Simulation summary

rev-vdW-DF2 gives the reaction PF2* → PF* + F* on Al/Rh-terminated RhAl(110) (remark: this method missed its lab check; the saddle has no imaginary mode on a rigid slab) an activation energy from the adsorbed reactant of 0.33 eV.
PBEsol ΔSCF on r2SCAN+rVV10 geometries gives a C atom (in C4H10N; bonded to 2 H, N and C; one of 2 alike) of reacted SiH2(NEt2)2 (split into C4H12NSi (on O) and C4H10N (on Si)) on dried amorphous SiO2, with strained, exposed Si and 1.4 free OH per nm² (coverage 0.69 per nm²) (remark: its lab check passed, but had no case like this; one small patch, and a learned potential made the glass; the surface is metastable, as it has a lower form; other products may be lower) a C 1s core ionization energy (relative to the vacuum level of the surface with no adsorbate, calibrated using one experimental peak) of 291.20 eV.